Calculated properties

compound; space group; system; functional; result
hafnium tungsten oxide (HfW3O8); P3m1, No. 156; temperature: 300; r2SCAN; "largest eigenvalue of κ_lat (r2SCAN, phonon BTE, T = 300 K) 16.62 W/(m K); isotopically pure average lattice thermal conductivity at room temperature (r2SCAN, BTE) 15.11 W/(m K); four-phonon scattering rate of heat-carrying phonons normalized to their total rate at room temperature (Boltzmann equation, r2SCAN functional) 2.8 %; phonon mean free path at 50% cumulative lattice thermal conductivity at room temperature (BTE, r2SCAN) 97.6 nm; κL along a at room temperature (BTE, r2SCAN) 16.62 W/(m K); b-axis κl at room temperature obtained by solving the BTE with the r²SCAN functional 16.62 W/(m K)"
Co7Ni8Ga; I4/mmm; -; r2SCAN; "G 64 GPa; Young modulus 174 GPa"
indium thorium sulfide (InTh4S3); Pm-3m, No. 221; -; r2SCAN; calculated VBM–CBM gap 0.00 eV
Li2CuAgH4; I-42m; -; HSE06; cell volume per atom 9.5 Å³ per atom
Mg2SnGeP4; I-4; -; HSE06; "calculated lowest direct bandgap 2.27 eV; calculated E_gap with SO coupling 2.25 eV; density 3.22 g cm⁻³; decomposition energy (negative if stable) 6 meV atom⁻¹"
CaPtTe2Cl2; P-3m1, No. 164; -; HSE06; "electron density-of-states effective mass (HSE06) 4.64 mₑ; HSE06 conduction-band complexity factor 24.9; minimum eigenvalue of the electron effective mass tensor at the HSE06 level 0.36 mₑ; HSE06 electron effective mass along the heaviest direction 35.17 mₑ; minimum vertical separation between the two lowest conduction bands near the CBM (HSE06) 0.54 eV; assured Fermi surface complexity factor for electrons from HSE06 13.7"
Ba3SnS; Pnma; -; r2SCAN+rVV10; K0 30 GPa
Ta2BN; Cmcm, No. 63; -; r2SCAN; "G 197 GPa; Young modulus 492 GPa"